| formula | case | theory | remark | result |
|---|---|---|---|---|
| a parallel bilayer of WS2 in AbA BcB stacking | at +1% biaxial strain, sites lettered from the bottom, anions in capitals | r²SCAN+rVV10 | not checked against measurements | areal density of electrons transferred from the bottom to the top layer 1.75 ×10¹² cm⁻² |
| amorphous indium gallium zinc oxide with an atomic ratio of In:Ga:Zn = 1:2:1 | O atom (of a hydroxyl; neighbours Zn at 2.06 Å (which has 4 O), In at 2.21 Å (5 O), In at 2.37 Å (5 O); H at 0.990 Å; 0.99 Å from the defect) at interstitial H (charge -1; as a hydroxyl; nearest metals Zn at 2.3 Å, Zn at 2.4 Å, Ga at 2.5 Å, In at 2.7 Å and In at 3.0 Å) | r²SCAN ΔSCF | a learned potential made the glass; metals trap two of the electrons, and in HSE06 such forms are almost never as stable as charge +1; without the cell's charged background, about 0.2 eV higher per unit of positive charge | O 1s core-level shift (CLS) from the mean O binding energy in the pristine film 0.62 eV |
| a free-standing (0001) film of 6 cation layers cut from wurtzite (P63mc) AlN | 2×2 cell, with 4 × (OH⁻ added on the positive face and H⁺ added on the negative face) per 33 Å² cell | r²SCAN+rVV10 | not checked against measurements | mean metal–NH distance for NH bonded to 3 metal atoms at the negative polar face 1.89 Å; mean q$_{Bader}$ of NH bound to 3 cations (P− surface) -1.74 e |
| I–Xe pair (neutral atoms, isolated) | in the lowest electronic state located | scalar-relativistic r²SCAN | - | ε$_{HOMO}$(R = 0.8 Å) -3.78 eV; ε$_{HOMO}$(R = 0.9 Å) -3.60 eV; ε$_{HOMO}$(R = 1 Å) -2.79 eV; ε$_{HOMO}$(R = 1.1 Å) -2.03 eV; ε$_{HOMO}$(R = 1.2 Å) -1.96 eV; ε$_{HOMO}$(R = 1.3 Å) -1.76 eV |